Compound & Space group & Case & Method & Result \\
\hline
W2CoPt & I4/mmm & - & EAM (force field) & elastic stiffness constant C44 78.61 GPa; Hill-averaged Poisson ratio 0.423 \\
ordered Mg0.25Hg0.75Te & R3m & (11-20)-oriented surface, 11.5 Å film & PET-OMAD-S (machine-learned potential) & E_surf 0.21 J/m2 \\
K3F2Br & Immm & (100)-oriented surface, 12.8 Å film & r2SCAN+SOC & computed lowest direct bandgap 4.337 eV \\
TaPd & P4/nmm & Cd(Pd), 1 in 16 & hybrid DFT (HSE06) & density of states within about 0.4 eV of the Fermi energy 0.442 states/eV per atom \\
SrPtPd2As & C2/m & Ba(Sr), 1 in 6 & DFT-PBEsol & density of states within about 0.4 eV of the Fermi energy 0.461 states/eV per atom \\
Y3PdCu2 & P4/mmm & (110)-oriented surface, 9.7 Å film & r2SCAN+SOC & E_surf 1.13 J/m2 \\
Mo4GaGeC2 & P-6m2 & (11-20) surface, 7.7 Å film & DFT-PBEsol & density of states within about 0.2 eV of the Fermi energy 0.613 states/eV per atom \\
ZnAl3 & P4/mmm & (110) surface, 10.0 Å film & DFT (r2SCAN) & work function φ 4.43 eV \\